First-principles data

Mg2Zn2In (Cmmm) by DFT (r2SCAN) => occupation n_3d per Zn atom 10, EF-referenced center of mass of the occupied Zn 3d partial DOS -7.80 eV, occupation n_5s per In atom 1.6, EF-referenced center of mass of the occupied In 5s partial DOS -5.68 eV, occupation n_5p per In atom 3.2, EF-referenced center of mass of the occupied In 5p partial DOS -3.09 eV
Na6CuF12 (#148) by hybrid DFT (HSE06) => calculated minimum direct band gap 3.09 eV